Calculated properties

At the r2SCAN level, O7Sm3V [P21/c] shows an E_f of -3.46 eV atom⁻¹.